Computed values

crystal; space group; case; method; remark; result
zinc-blende GaP; F-43m; Os on Ga's site, net spin 0 μB at charge +1 and 1 μB at charge 0; HSE06 hybrid DFT; -; "generalized coordinate change ΔQ, charge states +1/0 2.17 amu^½ Å; maximum atomic displacement between charge states +1 and 0 0.13 angstrom"
V_In near the HfO2/In-terminated InAs(001) interface; -; 6.7 Å into the InAs from interface 2, the lower cation-terminated (001) face of InAs against HfO2, at a site bonded to 4 As; TASK; "one site in one model; a metastable level in HSE06; a broken-symmetry spin state; the same calculation in HSE06 missed its lab check"; energy of the -1/-2 transition level relative to the valence-band edge of InAs 0.12 eV
hydroxylated monoclinic ZrO2 (-111) facet with 4.5 μ-OH groups per nm²; -; "surface Zr atom (bonded to 6 O, and to O of the adsorbate; 1.2 Å below the adsorbate-free surface's top heavy atom) beside intact adsorbed benzaldehyde, coverage 0.75 per nm²"; PBEsol ΔSCF on r2SCAN+rVV10 geometries; "its lab check passed, but had no case like this; a bond of the surface opens; less sure for a transition metal in a compound"; ΔEB(Zr 3d5/2) relative to the substrate line 0.17 eV
a single Sb adatom at a B step (with a triangular microfacet) of Pd(111); -; -; transition-state theory on r2SCAN+rVV10 with PBEsol's prefactor; "this method missed its lab check on barriers; the program warned about an electronic state; the slab's magnetism may be an artefact"; "downhill hop rate across the step edge, per path, 25 °C 0.027 s⁻¹; downhill hop rate across the step edge, per path, 100 °C 17 s⁻¹; downhill hop rate across the step edge, per path, 250 °C 26000 s⁻¹; downhill hop rate across the step edge, per path, 400 °C 1.5e+06 s⁻¹"
non-crystalline Ga-Zn oxide of metal composition Ga:Zn = 1:5; -; "H atom (neighbours Ga at 1.62 Å (which has 3 O), Zn at 1.81 Å (3 O); nearest O at 2.71 and 2.75 Å) at an O vacancy holding two H (charge 0; as two H on metals; the missing O was bonded to 2 Ga and 1 Zn; nearest metals Ga at 1.8 Å, Zn at 2.0 Å, Ga at 2.8 Å, Zn at 3.2 Å and Zn at 3.3 Å)"; HSE06 on r2SCAN geometries; "such values missed their lab check, which had only other elements; a learned potential made the glass; includes a lasting rearrangement of the glass"; "²H quadrupolar coupling constant (C_Q) 0.065 MHz; asymmetry parameter η of the electric field gradient tensor 0.39"
individual molybdenum atom adsorbed on W(110) bearing a (2×1) adlayer of oxygen in threefold-coordinated hollows at half-monolayer coverage; -; including any reaction with the surface; RPBE; "the same calculation in r2SCAN+rVV10 missed its lab check; it reacts with the surface, and a lower structure may well be missing"; −E_ads, relative to the free atom (positive for stable adsorption) 3.82 eV
substitutional Sn at a top-layer Si site of the Si/Ti-terminated Ti5Si3(0001) surface; -; -; RPBE on rescaled rev-vdW-DF2 geometries; the same calculation in rev-vdW-DF2 missed its lab check on pure metals; "E_f(Sn_Si) with μ_Sn from solid α-Sn and μ_Si from solid Si 0.38 eV; impurity segregation energy, E(this site) − E(same site type 5.1 Å deep) -1.21 eV"
the reaction ZrCl4* + SiI3* → ZrCl3* + SiClI3* on Si-terminated ZrSi2(021) (axes c < a < b); -; -; optB88-vdW//rev-vdW-DF2; this method puts whole depositions too far uphill; reaction energy at infinite separation of the adsorbed species 0.92 eV
ScF3(100) (6-fold coordinated site); -; reaction Sc* + 3 F* + 3 HBr(g) → Sc vacancy + ScBr3(g) + 3 HF(g) at a top Sc atom (originally bonded to 6 F), 1.62 nm² cell; HSE06-D3(BJ)//r2SCAN+rVV10; "r2SCAN+rVV10 missed its lab check on which materials etch; includes a rearrangement of the surface; the vacancy's form may be peculiar to r2SCAN+rVV10"; overall reaction energy, normalized per atom removed 5.17 eV
a-Al2O3 (7.2 F/nm²); -; W atom (bonded to 6 C) of intact adsorbed W(CO)6, coverage 0.90 per nm²; r2SCAN on r2SCAN+rVV10 geometries; "one small patch, and a learned potential made the glass; the surface is metastable, as it has a lower form"; "net Bader charge of the tungsten atom in the ground state 1.58 e; QTAIM charge of W in the presence of the core hole, including the hole's charge 1.33 e; Bader electrons gained by the adsorbate upon core-hole creation (overestimates the charge transfer) 0.05"
clean C54-TiSi2(001); -; "C atom (bonded to H and C, and to Si and Ti of the surface; one of 2 alike) of intact adsorbed C2H2, coverage 0.64 per nm²"; r2SCAN+rVV10; "the thin slab distorts; the surface is metastable, as it has a lower form"; "d(C–H) 1.09 angstrom; bond distance R(C–C) 1.39 angstrom; carbon–silicon bond distance to the surface 1.86 angstrom; carbon–titanium bond distance to the surface 2.34 angstrom; vertical position with respect to the top non-H surface atom prior to adsorption 1.6 angstrom"
wurtzite AlN with Zr on 6.25% of the cation sites and compensating vacancies on 2.08% of the cation sites; -; (0001) film at +1% biaxial strain, one quasi-random Al44Zr3N48 cell, uniform polarization reversal through the layered hexagonal structure; r2SCAN+rVV10; -; "transition-state cell volume normalized per cation site 19.19 Å^3; c/a ratio at the transition state 1.377; computed energy band gap (at the transition state) 2.88 eV"
surface reaction SiBrI3(a) → SiI3(a) + Br(a) on the Si termination of hexagonal MoSi2(10-11); -; -; harmonic transition-state theory on RPBE//rev-vdW-DF2; -; log10 of the fraction of gas-phase collisions with the surface that lead to reaction at 300 °C -15.4
the reaction HCOOH* → HCO* + OH* on Mo(110) precovered with 1.1 PhMe per nm²; -; 1.75 nm² cell; optB88-vdW//rev-vdW-DF2; "the same calculation in rev-vdW-DF2 missed its lab check on clean surfaces' barriers; the clean surface's cell may differ in width"; ETS(covered) − ETS(clean), both relative to the gas phase 0.09 eV
amorphous Ga2O3; -; "O atom (bonded to 3 Ga; 3.35 Å from the defect) at an O vacancy holding one H (charge +1; as H on metal; the missing O was bonded to 3 Ga; nearest metals Ga at 1.9 Å, Ga at 2.0 Å, Ga at 2.4 Å, Ga at 2.8 Å and Ga at 3.6 Å)"; HSE06 on r2SCAN geometries; "such values missed their lab check; a learned potential made the glass"; electric quadrupole coupling constant C_Q of the O-17 nucleus 5.96 MHz
P42/nmc-phase ZrO2 whose cation sites are 12.5% Y and whose O sites are 3.12% vacant, the vacancies compensating the dopant; -; clamped to the polar phase's (001) plane at 0% biaxial strain, in its own lowest orientation, one quasi-random Zr28Y4O62 cell; DFT-LDA; "not checked against measurements; the tetragonal cell is distorted, and is tetragonal only on average"; "pseudocubic short-axis length 5.053 angstrom; intermediate pseudo-cubic cell parameter 5.056 angstrom; longest pseudocubic axis 5.220 angstrom"
SiFI2 adsorbed on the (110) facet of Mo5Si3 with Si as the terminating layer; -; -; rev-vdW-DF2; this method missed its lab check; formation energy (gas-phase reference states: HF, SiH4, HI, H2) -4.09 eV
disilicon dinitride oxide; No. 36; P at the Si position complexed with P at the Si position (P_Si–P_Si), charge +1, spin 1/2, about C1 symmetry; HSE06 hybrid DFT; this charge is never the stable one; "summed spin population Σρ(N) 0.29 electrons; summed spin population Σρ(O) 0.19 electrons; summed spin population Σρ(P) 0.48 electrons; summed spin population Σρ(Si) 0.03 electrons"
polar orthorhombic (Pca21) HfO2 with Ca on 6.25% of the cation sites and compensating vacancies on 3.12% of the O sites; -; (001) film at 0% biaxial strain, one quasi-random Hf30Ca2O62 cell, uniform polarization reversal with the polar and spacer layers swapping roles; DFT-LDA; "the same calculation in r2SCAN+rVV10 missed its lab check; real films switch at far lower fields"; "Ec,int from the path's maximum slope, forward direction 10.3 MV/cm; intrinsic coercive field from the maximum slope of the switching path, backward 5.0 MV/cm"
wurtzite aluminum nitride; -; Ge at the Al position complexed with Si at the Al position (Ge_Al–Si_Al), charge -1, spin 1/2, about Cs symmetry, nucleus: Ge with 2 N at 2.03 Å, part of the defect and with the most spin; HSE06 hybrid DFT; "this charge is never the stable one; the isotropic part lacks core polarization"; "⁷³Ge hyperfine principal value A1 (ordered by increasing magnitude) -22.1 MHz; ⁷³Ge principal hyperfine coupling constant of intermediate magnitude 60.9 MHz; germanium-73 hyperfine interaction along the principal axis of strongest coupling 62.2 MHz"
Al3GaP4; No. 215; Sb at the Al position (Sb_Al), an ordered alloy; HSE06 hybrid DFT; -; photoluminescence linewidth at 300 K for recombination of a valence-band hole with the defect in charge state +1 0.31 eV
Al3YN4; No. 8; Au at the Al position (Au_Al), an ordered alloy, on the 2a site with 4 N neighbours at a mean 1.96 Å; HSE06 hybrid DFT; -; "zero-phonon line for electron capture in charge state -1 2.15 eV; Franck-Condon shift dFC for capture of an electron by a center of charge -1 0.70 eV; avg. phonon energy (e⁻ capture at q = -1) 56 meV; classical barrier for electron capture by multiphonon emission at a center of charge -1 0.74 eV; photoluminescence peak energy for radiative recombination of a conduction-band electron with the defect in charge state -1 1.44 eV; free-to-bound emission linewidth at 300 K (electron capture in charge state -1) 0.52 eV"
ruthenium; No. 194; pair of substitutional tantalum (replacing ruthenium) and interstitial nitrogen atoms, 96-site supercell; RPBE on rescaled r2SCAN geometries; not checked against measurements; binding energy of the lowest-energy configuration found (positive = attractive) 0.535 eV
tetragonal strontium titanate; -; Ag at the Ti position (Ag_Ti), net spin 2 μB at charge -1 and 1 μB at charge -2; DD-r2SCAN + one-dimensional multiphonon theory with HSE06 coupling; "depends on the cell's size; may include a distortion of the host itself; other routes probably dominate; depends on where the coupling is taken; such values missed their lab check badly, and real capture can be far faster"; direct non-radiative multiphonon capture cross-section for holes at 300 K, defect initially in charge state -2 8e-18 cm²